DFT results

[isotropic Eliashberg theory in r2SCAN] Ti3C2N (Immm, orthorhombic): superconducting critical temperature Tc (isotropic Migdal–Eliashberg, r2SCAN) = 0.5 K
[isotropic Eliashberg theory in r2SCAN] ErCoIn5 (P4/mmm): superconducting critical temperature Tc (isotropic Migdal–Eliashberg, r2SCAN) = 0.0 K
[isotropic Eliashberg theory in r2SCAN] Ti2GeC MAX phase (P63/mmc): superconducting critical temperature Tc (isotropic Migdal–Eliashberg, r2SCAN) = 0.2 K; vs measured: superconducting temperature 9.8 K (electrical resistance)
[isotropic Eliashberg theory in r2SCAN] 211 MAX phase AlTa2C: superconducting critical temperature Tc (isotropic Migdal–Eliashberg, r2SCAN) = 0.0 K
[isotropic Eliashberg theory in r2SCAN] W2B (I4/m, tetragonal): superconducting critical temperature Tc (isotropic Migdal–Eliashberg, r2SCAN) = 5.5 K; vs measured: W2B (I4/mcm): superconducting temperature 3.1 K
[isotropic Eliashberg theory in r2SCAN] Al3Dy2Si2 (C2/m, monoclinic): superconducting critical temperature Tc (isotropic Migdal–Eliashberg, r2SCAN) = 0.0 K
[isotropic Eliashberg theory in r2SCAN] Ir7Sc4Si6 (Im-3m, cubic): superconducting critical temperature Tc (isotropic Migdal–Eliashberg, r2SCAN) = 0.0 K
[isotropic Eliashberg theory in r2SCAN] NbO (Pm-3m): superconducting critical temperature Tc (isotropic Migdal–Eliashberg, r2SCAN) = 2.4 K; vs measured: superconducting temperature 1.2 K (NaCl-related, ordered vacancies)
[isotropic Eliashberg theory in r2SCAN] TaZrN (P4/nmm, tetragonal): superconducting critical temperature Tc (isotropic Migdal–Eliashberg, r2SCAN) = 1.9 K